r2SCAN predicts that Lu on Hf's site next to S on O's site in monoclinic HfO2 in P21/c (remark: a level of Lu_Hf–S_O may be missing) has a binding energy (positive if they attract) (Lu_Hf(-1) + S_O(+4) → Lu_Hf–S_O(+3)) of 1.25 eV, a binding energy (positive if they attract) (Lu_Hf(-1) + S_O(+2) → Lu_Hf–S_O(+1)) of 0.73 eV and a binding energy (positive if they attract) (Lu_Hf(-1) + S_O(0) → Lu_Hf–S_O(-1)) of 0.17 eV.